As2TeSe2 (Cm, No. 8); HSE06 hybrid DFT; calculated bandgap energy: 0.9 eV; vs measured: As2TeSe2 (amorphous): optical gap 1.0 eV (298 K, photon energy where absorption coefficient is about 8 cm-1, optical transmission)